Calculated properties

Li2TaNbO6 in R-3 (under biaxial strain of +1.6% in the (0001) plane) was studied in MACE-MPA-0 (machine-learned potential), where its cell volume per atom equals 11 Å3/atom.
BaAl2 in Fd-3m was studied in MACE-MPA-0 (machine-learned potential), where its cell volume per atom equals 26 Å3/atom.